Simulation summary

With r2SCAN meta-GGA, we obtain for cleavage through a sheet of W on Mo sites in the (100) plane of Mo (space group Im-3m) (2.52 W per nm² or 1 per 4 primitive cells of the plane, neutral cell, cut between atomic planes 1.58 Å apart) (remark: r2SCAN probably overstates the clean faces' magnetism) a rigid separation energy in the large-separation limit of 7.790 J m⁻².
With r2SCAN meta-GGA, we obtain for (11-20) cleavage of O2Si (space group P3121, trigonal) (low-quartz structure, puckered cut whose two faces mesh to a depth of 1.05 Å, O atoms topmost on each) an unrelaxed separation energy at an opening displacement of 0.15 Å of 0.255 J m⁻², an unrelaxed separation energy at an opening displacement of 0.3 Å of 0.854 J m⁻², an unrelaxed separation energy at an opening displacement of 0.45 Å of 1.618 J m⁻², an unrelaxed separation energy at an opening displacement of 0.56 Å of 2.219 J m⁻², an unrelaxed separation energy at an opening displacement of 0.6 Å of 2.439 J m⁻² and an unrelaxed separation energy at an opening displacement of 0.8 Å of 3.506 J m⁻².